Computed values

When an O atom (neighbours Ga at 1.87 Å (which has 4 O), In at 2.06 Å (4 O), Zn at 2.14 Å (4 O); 2.46 Å from the defect) at an O vacancy (charge +2; the missing O was bonded to 2 Ga and 1 Zn; nearest metals Zn at 1.7 Å, Ga at 2.6 Å, Ga at 2.8 Å, Ga at 3.6 Å and Ga at 3.7 Å) in low-density amorphous InGaZnO₄ (5.24 g/cm³) (broadening of 1 eV, energy axis shifted so the ZnO peak matches experiment) is calculated with r²SCAN with a full core hole (remark: such values missed their lab check; a learned potential made the glass; includes a lasting rearrangement of the glass), the O K-edge absorption onset at a cross section of 0.25 Mb is 530.70 eV, the center of mass of the O K-edge XAS spectrum between 528 and 548 eV is 538.18 eV, the O K-edge XANES peak energy (peak 1 of 3) is 531.1 eV, the O K-edge XAS peak position (peak 2 of 3) is 533.7 eV and the hν at O K-edge XAS peak 3 of 3 is 543.0 eV.
When an O atom (neighbours In at 2.08 Å (which has 5 O), In at 2.14 Å (6 O), In at 2.18 Å (6 O), In at 2.41 Å (6 O)) in amorphous In2O3 (defect-free, quenched sample 1, 1 eV broadening, energy scale calibrated to ZnO's measured peak) is calculated with r²SCAN with a full core hole (remark: such values missed their lab check; a learned potential made the glass), the O K-edge absorption onset at a cross section of 0.25 Mb is 531.92 eV, the center of mass of the O K-edge XAS spectrum between 528 and 548 eV is 537.64 eV, the O K-edge XANES peak energy (peak 1 of 2) is 533.9 eV and the O K-edge XAS peak position (peak 2 of 2) is 538.7 eV.